Calculated properties

According to ωB97X-D3(BJ), the transition state of the gas-phase reaction MoO2Br2 + Si(OH)(CH3)(OSiH3)2 → MoO2(OSi(CH3)(OSiH3)2)Br + HBr (singlet path; second reactant: a molecular model of a silanol beside a methyl; surface modeled: a low-k organosilicate) has a length of the breaking Mo–Br bond of 2.91 Å, a Mayer bond index of the breaking Mo···Br bond of 0.45, a length of the breaking H–O bond of 1.39 Å, a Mayer bond index of the breaking H···O bond of 0.21, a Mo-O distance (forming bond) of 1.98 Å and a Mayer bond order of the incipient Mo···O bond of 0.63.